monoclinic hafnium dioxide (space group P2<sub>1</sub>/c), B<sub>i</sub>, q = +1, point group C1
functional: HSE06 at r²SCAN's lattice
mean distance from B to 2 O neighbours (for the defect's B): 1.412 Å

GeH4 adsorbed on bare Cu(111), coverage 1.14 per nm², reacted: split into GeH3 (on Cu) and H (on Cu), 1 Ge-H bond opened
functional: r²SCAN+rVV10
remark: this method missed its lab check; other products may be lower
reactive adsorption energy from the gas (negative if exothermic): -1.17 eV

adsorbate-free Ir (111) facet, surface Ir atom (bonded to 9 Ir, and to Al of the adsorbate; level with the adsorbate-free surface's top heavy atom) beside intact adsorbed AlMe2(OiPr), surface coverage 0.98 nm⁻²
functional: r²SCAN+rVV10
remark: partly dissociated, with a bond stretched by over 18%
shortest bond length Ir-Ir: 2.65 Å
longest bond length Ir-Ir: 2.82 Å
bond length Ir-Al (to the adsorbate): 2.47 Å

SiH<sub>2</sub>(ads) → SiH(ads) + H(ads) on Si-terminated TaSi<sub>2</sub>(10-12)
functional: harmonic transition-state theory on optB88-vdW//rev-vdW-DF2
remark: the same calculation in rev-vdW-DF2 missed its lab check on barriers
log10 of the forward rate constant in s⁻¹ (200 °C): 12.9
log10 of the forward rate constant in s⁻¹ (300 °C): 13.0
log10 of the forward rate constant in s⁻¹ (400 °C): 13.0
log10 of the backward rate constant in s⁻¹ (300 °C, per site at unit coverages): 11.0

Si–C cleavage reaction of SiF<sub>3</sub>-CH(SiH<sub>3</sub>)<sub>2</sub> (a cluster modeling SiC or SiCO) with HF in water, plus 3 explicit H2O, etchant conc. 1 M, proceeding associatively
functional: PBE0-D3(BJ)/SMD//B3LYP-D4
remark: this method missed its lab check; the change with temperature is unreliable
log10 of the Eyring rate per bond in s⁻¹ (80 °C, 1 mol/L of etchant): -10.6

CF2 adsorbed on TiN(111), with a full layer of O in the places of the next N, and H on one O in three, coverage 1.08 per nm², intact
functional: r²SCAN+rVV10
remark: an idealized termination; at best metastable, as a reacted form is lower in r2SCAN+rVV10
net Bader charge on the adsorbate: 0.10 e
work function change on adsorption: 0.50 eV

SiOCH model surface of methylated a-SiO<sub>2</sub> (2.8 Si-CH<sub>3</sub>/nm², 1.4 OH/nm²), inhibitor layer of methoxytrimethylsilane (bound by SiMe3(OMe) + H* → SiC3H9* + CH4O), 1.45 nm² surface unit cell
functional: optB88-vdW//r²SCAN+rVV10
remark: r2SCAN+rVV10 missed its lab check on layers' densities and losses; another form might fill its gaps; one patch of a glass that a learned potential made; the slab may have a lower form; this layer may not form
saturation coverage (until sites run out or further molecules gain over 0.5 eV less than the first): 0.7 molecules per nm²

w-AlN:B with B at 4.17% of cation sites, (0001) layer under equibiaxial strain of -1%, one Al<sub>46</sub>B<sub>2</sub>N<sub>48</sub> special quasi-random cell, domain-wall-free polarity inversion through the h-BN-like layered structure
functional: r²SCAN+rVV10
spontaneous polarization (half the charge switched along c): 141.9 μC/cm²
mean travel of the anions relative to the cations: 1.204 Å
effective charge of an anion over its travel: -2.95 e